Cs3LuSb2O6 [P-3m1] | r2SCAN shifted to the HSE06 gap | onset of direct absorption at 1 per μm: 3.83 eV | calculated onset above band gap: 0.13 eV | onset of direct absorption at 10 per μm: 4.40 eV | direct absorption at 589 nm: 0.00 per μm | efficiency of an ideal solar cell 0.5 μm thick by direct absorption: 0.2 %
Ba3Se2S [Immm] | r2SCAN+rVV10 shifted to the HSE06 gap | onset of direct absorption at 1 per μm: 3.07 eV | calculated onset above band gap: 0.21 eV | onset of direct absorption at 10 per μm: 3.35 eV | direct absorption at 589 nm: 0.00 per μm | efficiency of an ideal solar cell 0.5 μm thick by direct absorption: 3.4 %
C2H5KN3O3PS2 [P-1] | r2SCAN+rVV10 shifted to the HSE06 gap | onset of direct absorption at 1 per μm: 4.84 eV | calculated onset above band gap: 0.13 eV | onset of direct absorption at 10 per μm: 5.15 eV | direct absorption at 589 nm: 0.00 per μm | efficiency of an ideal solar cell 0.5 μm thick by direct absorption: 0.0 %
Cs3YF6 [P21/c] | r2SCAN shifted to the HSE06 gap | onset of direct absorption at 1 per μm: 8.50 eV | calculated onset above band gap: 0.20 eV | onset of direct absorption at 10 per μm: 9.53 eV | direct absorption at 589 nm: 0.00 per μm | efficiency of an ideal solar cell 0.5 μm thick by direct absorption: 0.0 %
TlCo2PaO6 [Cmcm] | r2SCAN+U shifted to the HSE06 gap | onset of direct absorption at 1 per μm: 3.34 eV | calculated onset above band gap: 0.02 eV | onset of direct absorption at 10 per μm: 3.58 eV | direct absorption at 589 nm: 0.00 per μm | efficiency of an ideal solar cell 0.5 μm thick by direct absorption: 2.0 %
Rb3ZnMn2F9 [P-3m1] | r2SCAN+U shifted to the HSE06 gap | onset of direct absorption at 1 per μm: 5.91 eV | calculated onset above band gap: 0.69 eV | onset of direct absorption at 10 per μm: 7.89 eV | direct absorption at 589 nm: 0.00 per μm | efficiency of an ideal solar cell 0.5 μm thick by direct absorption: 0.0 %
C13H10CuN2O4 [P21] | r2SCAN+rVV10 shifted to the HSE06 gap | onset of direct absorption at 1 per μm: 4.00 eV | calculated onset above band gap: 0.24 eV | onset of direct absorption at 10 per μm: 4.72 eV | direct absorption at 589 nm: 0.00 per μm | efficiency of an ideal solar cell 0.5 μm thick by direct absorption: 0.0 %
Ca3ZnAl4O10 [Pca21] | r2SCAN shifted to the HSE06 gap | onset of direct absorption at 1 per μm: 5.54 eV | calculated onset above band gap: 0.16 eV | onset of direct absorption at 10 per μm: 6.83 eV | direct absorption at 589 nm: 0.00 per μm | efficiency of an ideal solar cell 0.5 μm thick by direct absorption: 0.0 %
hexagonal CaAl2O4 | r2SCAN shifted to the HSE06 gap | onset of direct absorption at 1 per μm: 6.56 eV | calculated onset above band gap: 0.56 eV | onset of direct absorption at 10 per μm: 7.23 eV | direct absorption at 589 nm: 0.00 per μm | efficiency of an ideal solar cell 0.5 μm thick by direct absorption: 0.0 %
C24H20Cl2CuN4O4 [P-1] | r2SCAN+rVV10 shifted to the HSE06 gap | onset of direct absorption at 1 per μm: 3.28 eV | calculated onset above band gap: 0.28 eV | onset of direct absorption at 10 per μm: 3.83 eV | direct absorption at 589 nm: 0.00 per μm | efficiency of an ideal solar cell 0.5 μm thick by direct absorption: 2.6 %
Tl2TiGe3O9 [P63/m] | r2SCAN shifted to the HSE06 gap | onset of direct absorption at 1 per μm: 4.18 eV | calculated onset above band gap: 0.17 eV | onset of direct absorption at 10 per μm: 4.56 eV | direct absorption at 589 nm: 0.00 per μm | efficiency of an ideal solar cell 0.5 μm thick by direct absorption: 0.0 %
K4CuSi2O7 [P-1] | r2SCAN shifted to the HSE06 gap | onset of direct absorption at 1 per μm: 3.85 eV | calculated onset above band gap: 0.01 eV | onset of direct absorption at 10 per μm: 5.17 eV | direct absorption at 589 nm: 0.00 per μm | efficiency of an ideal solar cell 0.5 μm thick by direct absorption: 0.1 %
PbBi2F8 [C2/m] | r2SCAN shifted to the HSE06 gap | onset of direct absorption at 1 per μm: 5.93 eV | calculated onset above band gap: 0.20 eV | onset of direct absorption at 10 per μm: 6.19 eV | direct absorption at 589 nm: 0.00 per μm | efficiency of an ideal solar cell 0.5 μm thick by direct absorption: 0.0 %
C8H12Br2O [P-1] | r2SCAN+rVV10 shifted to the HSE06 gap | onset of direct absorption at 1 per μm: 5.92 eV | calculated onset above band gap: 0.05 eV | onset of direct absorption at 10 per μm: 6.11 eV | direct absorption at 589 nm: 0.00 per μm | efficiency of an ideal solar cell 0.5 μm thick by direct absorption: 0.0 %
K3LaTb2Se6 [C2/m] | r2SCAN+rVV10 shifted to the HSE06 gap (remark: 4f levels left out) | onset of direct absorption at 1 per μm: 3.38 eV | calculated onset above band gap: 0.58 eV | onset of direct absorption at 10 per μm: 3.53 eV | direct absorption at 589 nm: 0.00 per μm | efficiency of an ideal solar cell 0.5 μm thick by direct absorption: 1.6 %
hexagonal Rb2GeF6 [P63mc] | r2SCAN shifted to the HSE06 gap | onset of direct absorption at 1 per μm: 9.19 eV | calculated onset above band gap: 0.46 eV | onset of direct absorption at 10 per μm: 9.54 eV | direct absorption at 589 nm: 0.00 per μm | efficiency of an ideal solar cell 0.5 μm thick by direct absorption: 0.0 %